DFT results

As₂S₃ in I2₁3 by HSE06 → calculated electronic band gap 3.06 eV; vs experiment: As2S3 (amorphous): optical gap = 2.32 eV (Tauc plot)
SrPb₂S₃ in Immm by HSE06 with spin-orbit coupling → calculated electronic band gap 1.35 eV
Ba7Bi2Te4 in P1 by HSE06 → calculated electronic band gap 1.81 eV
Cs₃TiF₇ in P4/mbm by HSE06 → calculated electronic band gap 5.14 eV
CaO₂ in I4/mcm by r²SCAN → calculated electronic band gap 3.31 eV
Fe₂AsSe₃ in P2₁/c by r²SCAN → calculated electronic band gap 0.40 eV
MgBeTe₂ in Pna2₁ by HSE06 → calculated electronic band gap 3.27 eV
UO₂(SO₄) in C2/m by HSE06 → calculated electronic band gap 4.74 eV
Mg₃Mn(BF₄)₈ in C2/m by r²SCAN+rVV10 → calculated electronic band gap 4.73 eV
Mg₃SeS₂ in Cmcm by r²SCAN+rVV10 → calculated electronic band gap 3.72 eV
La₄Si₂PO₈Cl in Pnma by HSE06 → calculated electronic band gap 3.06 eV
Mn2AsTe in Pna21 by r²SCAN → calculated electronic band gap 0.00 eV
chalcopyrite BeSnAs2 in I-42d by G0W0 with spin-orbit coupling → calculated electronic band gap 1.40 eV
Ti₃W₃C₂N₄ in P6₃/mmc by r²SCAN → calculated electronic band gap 0.00 eV
Li₂Ba₂AgAsTe₂ in P6₃/mmc by r²SCAN+rVV10 → calculated electronic band gap 1.03 eV
W₂Se₃S₄ in C2 by r²SCAN+rVV10 → calculated electronic band gap 1.37 eV
Na₂LiCuAl₄Si₂ in I4/mmm by r²SCAN → calculated electronic band gap 0.00 eV
TiSnMoO₇ in P2₁/m by HSE06 → calculated electronic band gap 3.21 eV
(NH₄)₃KSn₄F₁₂ in R3 by HSE06 → calculated electronic band gap 4.86 eV
Zr₆Pd₁₆Al₇ in Fm3̄m by LDA → calculated electronic band gap 0.00 eV
CsErO₂ in P6₃/mmc by HSE06 (remark: 4f levels left out) → calculated electronic band gap 4.14 eV
Fe₂NiRhSbAs₇ in P1 by r²SCAN → calculated electronic band gap 0.00 eV
KAgMgSiO4 in Pc by r²SCAN → calculated electronic band gap 2.45 eV
ScVN in P4/nmm by r²SCAN → calculated electronic band gap 0.00 eV